Within r2SCAN+SOC, monoclinic Ba6Bi2PN (P2_1/c, monoclinic) is found to have a valence spin splitting of 0.00 meV, a valence spin splitting coefficient α of 0.00 eV Å, a conduction spin splitting of 0.00 meV and a conduction spin splitting coefficient α of 0.00 eV Å. Within r2SCAN+SOC, rhombohedral CdIn4As4Se (R3m, rhombohedral) is found to have a valence spin splitting of 0.00 meV, a valence spin splitting coefficient α of 0.10 eV Å, a conduction spin splitting of 2 meV and a conduction spin splitting coefficient α of 0.90 eV Å. Within r2SCAN+SOC, tetragonal CsRb2Ca2F7 (I4/mmm, tetragonal) is found to have a valence spin splitting of 0.00 meV, a valence spin splitting coefficient α of 0.00 eV Å, a conduction spin splitting of 0.00 meV and a conduction spin splitting coefficient α of 0.00 eV Å. Within r2SCAN+SOC, Rb3PbSn2Cl9 (P-3m1) is found to have a valence spin splitting of 0.00 meV, a valence spin splitting coefficient α of 0.00 eV Å, a conduction split off energy of 0.98 eV, a conduction spin splitting of 0.00 meV and a conduction spin splitting coefficient α of 0.00 eV Å. cubic RhSbTe (P2_13, cubic) was studied in r2SCAN+SOC, where its valence spin splitting equals 5 meV and its conduction spin splitting equals 29 meV. Within r2SCAN+SOC, cubic ordered In1.5Ga0.5O3 (Ia-3, cubic) is found to have a valence spin splitting of 0.00 meV, a valence spin splitting coefficient α of 0.00 eV Å, a conduction spin splitting of 0.00 meV and a conduction spin splitting coefficient α of 0.00 eV Å. rhombohedral BaMg(CO3)2 (R-3, rhombohedral) was studied in r2SCAN+SOC, where its valence spin splitting equals 0.00 meV, its valence spin splitting coefficient α equals 0.00 eV Å, its conduction spin splitting equals 0.00 meV and its conduction spin splitting coefficient α equals 0.00 eV Å. rhombohedral NaN3 was studied in r2SCAN+SOC, where its valence spin splitting equals 0.00 meV, its valence spin splitting coefficient α equals 0.00 eV Å, its conduction spin splitting equals 0.00 meV and its conduction spin splitting coefficient α equals 0.00 eV Å. orthorhombic GaPSe2S2 (P222, orthorhombic) was studied in r2SCAN+SOC, where its valence spin splitting equals 0.00 meV, its conduction spin splitting equals 0.00 meV and its conduction spin splitting coefficient α equals 0.08 eV Å. Within r2SCAN+SOC, cubic Sc3Ag3Sb4 (I-43d, cubic) is found to have a valence spin splitting of 70 meV and a conduction spin splitting of 0.00 meV. Within r2SCAN+SOC, GaMo3S6 (Imm2) is found to have a valence spin splitting of 20 meV, a valence spin splitting coefficient α of 0.11 eV Å and a conduction spin splitting of 0.00 meV. rhombohedral RbNa2TlBr6 (R3, rhombohedral) was studied in r2SCAN+SOC, where its valence spin splitting equals 33 meV, its valence spin splitting coefficient α equals 0.13 eV Å, its conduction spin splitting equals 0.00 meV and its conduction spin splitting coefficient α equals 0.06 eV Å. BaLaCuS3 (Pnma) was studied in r2SCAN+SOC, where its valence spin splitting equals 0.00 meV, its valence spin splitting coefficient α equals 0.00 eV Å, its conduction spin splitting equals 0.00 meV and its conduction spin splitting coefficient α equals 0.00 eV Å. Within r2SCAN+SOC, monoclinic Cs2RbKBr4 (P2/m, monoclinic) is found to have a valence spin splitting of 0.00 meV, a valence spin splitting coefficient α of 0.00 eV Å, a conduction spin splitting of 0.00 meV and a conduction spin splitting coefficient α of 0.00 eV Å. Within r2SCAN+SOC, orthorhombic K2NaScO3 (Cmme, orthorhombic) is found to have a valence spin splitting of 0.00 meV, a valence spin splitting coefficient α of 0.00 eV Å, a conduction spin splitting of 0.00 meV and a conduction spin splitting coefficient α of 0.00 eV Å. Within r2SCAN+SOC, monoclinic C12H14Cl2N2Zn (C2/c, monoclinic) is found to have a valence spin splitting of 0.00 meV, a valence spin splitting coefficient α of 0.00 eV Å, a conduction spin splitting of 0.00 meV and a conduction spin splitting coefficient α of 0.00 eV Å. tetragonal Na4HgI4 (I4/m, tetragonal) was studied in r2SCAN+SOC, where its valence spin splitting equals 0.00 meV, its valence spin splitting coefficient α equals 0.00 eV Å, its conduction spin splitting equals 0.00 meV and its conduction spin splitting coefficient α equals 0.00 eV Å. Cu2CdSnTe3S (Cm) was studied in r2SCAN+SOC, where its valence spin splitting equals 84 meV, its valence spin splitting coefficient α equals 1.8 eV Å, its conduction spin splitting equals 26 meV and its conduction spin splitting coefficient α equals 0.86 eV Å. monoclinic Ba11Cd6Sb12 (C2/m, monoclinic) was studied in r2SCAN+SOC, where its valence spin splitting equals 0.00 meV, its valence spin splitting coefficient α equals 0.00 eV Å, its conduction spin splitting equals 0.00 meV and its conduction spin splitting coefficient α equals 0.00 eV Å. hexagonal SrZr6O2F22 (P6_3mc, hexagonal) was studied in r2SCAN+SOC, where its valence spin splitting equals 0.00 meV and its conduction spin splitting equals 0.00 meV. Within r2SCAN+SOC, Y(SeO4)Cl (C2/m) is found to have a valence spin splitting of 0.00 meV, a valence spin splitting coefficient α of 0.00 eV Å, a conduction spin splitting of 0.00 meV and a conduction spin splitting coefficient α of 0.00 eV Å. Within r2SCAN+SOC, triclinic C12H18N8O2 (P-1, triclinic) is found to have a valence spin splitting of 0.00 meV, a valence spin splitting coefficient α of 0.00 eV Å, a conduction spin splitting of 0.00 meV and a conduction spin splitting coefficient α of 0.00 eV Å. monoclinic Li3CeCl7 (Cm, monoclinic) was studied in r2SCAN+SOC, where its valence spin splitting equals 6 meV, its conduction spin splitting equals 17 meV and its conduction spin splitting coefficient α equals 0.06 eV Å. rhombohedral K2TiW3O12 (R-3m, rhombohedral) was studied in r2SCAN+SOC, where its valence spin splitting equals 0.00 meV, its valence spin splitting coefficient α equals 0.00 eV Å, its conduction spin splitting equals 0.00 meV and its conduction spin splitting coefficient α equals 0.00 eV Å.